Task: estimate the r²SCAN+U result for MnNbO₄ in I-4m2.
Answer: plasma frequency 0.27 eV, RMS Fermi velocity 1.40 ×10⁵ m/s, lowest plasma frequency ωp 0.18 eV, ωp,max 0.31 eV and transport spin polarization 100 %

Task: estimate the r2SCAN meta-GGA result for YNi2B2 in C2/c.
Answer: plasma frequency 3.44 eV, RMS Fermi velocity 3.48 ×10⁵ m/s, product of electrical resistivity ρ and carrier mean free path λ 15.8 ×10⁻¹⁶ Ω m², lowest plasma frequency ωp 2.58 eV, ωp,max 4.03 eV and product of resistivity and electron mean free path along the most favourable axis 12.1 ×10⁻¹⁶ Ω m²

Task: estimate the r2SCAN meta-GGA result for La2Zn2Ga in C2/m.
Answer: plasma frequency 2.17 eV, RMS Fermi velocity 2.87 ×10⁵ m/s, product of electrical resistivity ρ and carrier mean free path λ 31.6 ×10⁻¹⁶ Ω m², lowest plasma frequency ωp 1.98 eV, ωp,max 2.44 eV and product of resistivity and electron mean free path along the most favourable axis 26.1 ×10⁻¹⁶ Ω m²

Q: What does r2SCAN meta-GGA give for MnIr₂Al₈ in Immm?
A: The plasma frequency is 2.74 eV, the RMS Fermi velocity is 5.64 ×10⁵ m/s, the product of electrical resistivity ρ and carrier mean free path λ is 40.0 ×10⁻¹⁶ Ω m², the lowest plasma frequency ωp is 1.50 eV, the ωp,max is 4.11 eV and the product of resistivity and electron mean free path along the most favourable axis is 19.2 ×10⁻¹⁶ Ω m².

Q: What does r2SCAN meta-GGA give for Ce4PaS10 in I4/m?
A: The plasma frequency is 0.37 eV, the RMS Fermi velocity is 0.38 ×10⁵ m/s, the product of electrical resistivity ρ and carrier mean free path λ is 145 ×10⁻¹⁶ Ω m², the lowest plasma frequency ωp is 0.34 eV, the ωp,max is 0.43 eV and the product of resistivity and electron mean free path along the most favourable axis is 115 ×10⁻¹⁶ Ω m².

Q: What does r2SCAN meta-GGA give for La₃Au₂Zn₃ in Cmcm?
A: The plasma frequency is 2.77 eV, the RMS Fermi velocity is 3.01 ×10⁵ m/s, the product of electrical resistivity ρ and carrier mean free path λ is 21.4 ×10⁻¹⁶ Ω m², the lowest plasma frequency ωp is 2.45 eV, the ωp,max is 3.28 eV and the product of resistivity and electron mean free path along the most favourable axis is 16.2 ×10⁻¹⁶ Ω m².

Q: What does r2SCAN meta-GGA give for Cu₂Al in Cmcm?
A: The plasma frequency is 7.77 eV, the RMS Fermi velocity is 10.4 ×10⁵ m/s, the product of electrical resistivity ρ and carrier mean free path λ is 8.75 ×10⁻¹⁶ Ω m², the lowest plasma frequency ωp is 7.13 eV, the ωp,max is 8.27 eV and the product of resistivity and electron mean free path along the most favourable axis is 7.98 ×10⁻¹⁶ Ω m².

Task: estimate the r2SCAN meta-GGA result for TaMoPt₆ in Pmm2.
Answer: plasma frequency 3.28 eV, RMS Fermi velocity 3.51 ×10⁵ m/s, product of electrical resistivity ρ and carrier mean free path λ 17.9 ×10⁻¹⁶ Ω m², lowest plasma frequency ωp 1.90 eV, ωp,max 4.31 eV and product of resistivity and electron mean free path along the most favourable axis 10.8 ×10⁻¹⁶ Ω m²

Task: estimate the r2SCAN meta-GGA result for Pd₈Zn₃As₂ in Cmmm.
Answer: plasma frequency 3.71 eV, RMS Fermi velocity 5.78 ×10⁵ m/s, product of electrical resistivity ρ and carrier mean free path λ 22.2 ×10⁻¹⁶ Ω m², lowest plasma frequency ωp 3.28 eV, ωp,max 4.14 eV and product of resistivity and electron mean free path along the most favourable axis 19.2 ×10⁻¹⁶ Ω m²

Q: What does r2SCAN meta-GGA give for Eu₃In₂O₇ in Cmc2₁?
A: The plasma frequency is 0.28 eV, the RMS Fermi velocity is 0.18 ×10⁵ m/s, the product of electrical resistivity ρ and carrier mean free path λ is 131 ×10⁻¹⁶ Ω m², the lowest plasma frequency ωp is 0.21 eV, the ωp,max is 0.36 eV and the product of resistivity and electron mean free path along the most favourable axis is 89.3 ×10⁻¹⁶ Ω m².

Task: estimate the r2SCAN meta-GGA result for Ca₂Pd₃As₃ in Immm.
Answer: plasma frequency 3.10 eV, RMS Fermi velocity 4.64 ×10⁵ m/s, product of electrical resistivity ρ and carrier mean free path λ 26.3 ×10⁻¹⁶ Ω m², lowest plasma frequency ωp 2.03 eV, ωp,max 3.70 eV and product of resistivity and electron mean free path along the most favourable axis 18.7 ×10⁻¹⁶ Ω m²

Task: estimate the r2SCAN meta-GGA result for Hf₂Ta₂Al₃ in P6/mmm.
Answer: plasma frequency 3.29 eV, RMS Fermi velocity 3.87 ×10⁵ m/s, product of electrical resistivity ρ and carrier mean free path λ 18.7 ×10⁻¹⁶ Ω m², lowest plasma frequency ωp 2.70 eV, ωp,max 3.54 eV and product of resistivity and electron mean free path along the most favourable axis 16.0 ×10⁻¹⁶ Ω m²

Task: estimate the r²SCAN+rVV10 result for Cs2Ce2ScS6 in C2/m.
Answer: plasma frequency 0.15 eV, RMS Fermi velocity 0.14 ×10⁵ m/s, product of electrical resistivity ρ and carrier mean free path λ 334 ×10⁻¹⁶ Ω m², lowest plasma frequency ωp 0.02 eV, ωp,max 0.19 eV and product of resistivity and electron mean free path along the most favourable axis 208 ×10⁻¹⁶ Ω m²

Task: estimate the r2SCAN meta-GGA result for Ba₃Ag₂Si₂ in C2/m.
Answer: plasma frequency 2.35 eV, RMS Fermi velocity 3.14 ×10⁵ m/s, product of electrical resistivity ρ and carrier mean free path λ 30.3 ×10⁻¹⁶ Ω m², lowest plasma frequency ωp 1.20 eV, ωp,max 2.81 eV and product of resistivity and electron mean free path along the most favourable axis 22.4 ×10⁻¹⁶ Ω m²

Q: What does r2SCAN meta-GGA give for Sr2Cu2SbAs in P-6m2?
A: The plasma frequency is 0.39 eV, the RMS Fermi velocity is 2.31 ×10⁵ m/s, the product of electrical resistivity ρ and carrier mean free path λ is 891 ×10⁻¹⁶ Ω m², the lowest plasma frequency ωp is 0.18 eV, the ωp,max is 0.46 eV and the product of resistivity and electron mean free path along the most favourable axis is 667 ×10⁻¹⁶ Ω m².

Q: What does r2SCAN meta-GGA give for ZrTiCuZn in Pma2?
A: The plasma frequency is 2.06 eV, the RMS Fermi velocity is 2.12 ×10⁵ m/s, the product of electrical resistivity ρ and carrier mean free path λ is 27.4 ×10⁻¹⁶ Ω m², the lowest plasma frequency ωp is 2.03 eV, the ωp,max is 2.11 eV and the product of resistivity and electron mean free path along the most favourable axis is 23.8 ×10⁻¹⁶ Ω m².

Q: What does r2SCAN meta-GGA give for YAgGa in P-6m2?
A: The plasma frequency is 3.52 eV, the RMS Fermi velocity is 5.57 ×10⁵ m/s, the product of electrical resistivity ρ and carrier mean free path λ is 23.6 ×10⁻¹⁶ Ω m², the lowest plasma frequency ωp is 3.33 eV, the ωp,max is 3.87 eV and the product of resistivity and electron mean free path along the most favourable axis is 16.9 ×10⁻¹⁶ Ω m².

Task: estimate the r2SCAN meta-GGA result for Sr₂PdAgIn₄ in Amm2.
Answer: plasma frequency 4.20 eV, RMS Fermi velocity 6.61 ×10⁵ m/s, product of electrical resistivity ρ and carrier mean free path λ 19.8 ×10⁻¹⁶ Ω m², lowest plasma frequency ωp 3.93 eV, ωp,max 4.41 eV and product of resistivity and electron mean free path along the most favourable axis 17.8 ×10⁻¹⁶ Ω m²

Q: What does r2SCAN meta-GGA give for Zr₅ZnAl₄ in P4/mmm?
A: The plasma frequency is 4.50 eV, the RMS Fermi velocity is 4.45 ×10⁵ m/s, the product of electrical resistivity ρ and carrier mean free path λ is 11.5 ×10⁻¹⁶ Ω m², the lowest plasma frequency ωp is 3.04 eV, the ωp,max is 5.08 eV and the product of resistivity and electron mean free path along the most favourable axis is 9.06 ×10⁻¹⁶ Ω m².

Task: estimate the r2SCAN meta-GGA result for Ta₂Nb₃B₆ in Cmmm.
Answer: plasma frequency 5.01 eV, RMS Fermi velocity 6.57 ×10⁵ m/s, product of electrical resistivity ρ and carrier mean free path λ 13.3 ×10⁻¹⁶ Ω m², lowest plasma frequency ωp 4.69 eV, ωp,max 5.27 eV and product of resistivity and electron mean free path along the most favourable axis 12.1 ×10⁻¹⁶ Ω m²

Task: estimate the r2SCAN meta-GGA result for Ta₂VRu₅ in Pbam.
Answer: plasma frequency 3.27 eV, RMS Fermi velocity 4.14 ×10⁵ m/s, product of electrical resistivity ρ and carrier mean free path λ 20.6 ×10⁻¹⁶ Ω m², lowest plasma frequency ωp 2.73 eV, ωp,max 3.51 eV and product of resistivity and electron mean free path along the most favourable axis 17.9 ×10⁻¹⁶ Ω m²

Task: estimate the r2SCAN meta-GGA result for Ca₆In₅Ge in Cmmm.
Answer: plasma frequency 4.24 eV, RMS Fermi velocity 6.76 ×10⁵ m/s, product of electrical resistivity ρ and carrier mean free path λ 20.2 ×10⁻¹⁶ Ω m², lowest plasma frequency ωp 4.12 eV, ωp,max 4.43 eV and product of resistivity and electron mean free path along the most favourable axis 19.8 ×10⁻¹⁶ Ω m²

Task: estimate the r2SCAN meta-GGA result for Ca3Cu3Zn in Cmcm.
Answer: plasma frequency 3.55 eV, RMS Fermi velocity 4.54 ×10⁵ m/s, product of electrical resistivity ρ and carrier mean free path λ 19.3 ×10⁻¹⁶ Ω m², lowest plasma frequency ωp 2.39 eV, ωp,max 4.14 eV and product of resistivity and electron mean free path along the most favourable axis 15.2 ×10⁻¹⁶ Ω m²

Task: estimate the r2SCAN meta-GGA result for Ti₅Si₂P in I4/mcm.
Answer: plasma frequency 2.61 eV, RMS Fermi velocity 2.23 ×10⁵ m/s, product of electrical resistivity ρ and carrier mean free path λ 17.6 ×10⁻¹⁶ Ω m², lowest plasma frequency ωp 2.40 eV, ωp,max 2.70 eV and product of resistivity and electron mean free path along the most favourable axis 17.1 ×10⁻¹⁶ Ω m²